Simulation summary

Calculations on Ba3PtO4 (Pmm2) with HSEsol yield a calculated minimum direct band gap of 1.29 eV, a calculated fundamental gap including spin–orbit effects of 1.18 eV, a density of 7.79 g/cc and an energy relative to competing phases of -2 meV/atom.
Calculations on Cs2Ca2BiSb (P4/nmm) with HSE yield a calculated minimum direct band gap of 1.99 eV and a calculated fundamental gap including spin–orbit effects of 1.55 eV.
Calculations on Cs(H2S)(SeH) (Cm) with HSE yield a calculated minimum direct band gap of 4.15 eV, a calculated fundamental gap including spin–orbit effects of 4.02 eV, a density of 2.49 g/cc and an energy relative to competing phases of 7 meV/atom.
Calculations on ZrIrAl (P63/mcm) with HSE yield a calculated minimum direct band gap of 0.13 eV, a density of 10.36 g/cc and an energy relative to competing phases of 40 meV/atom.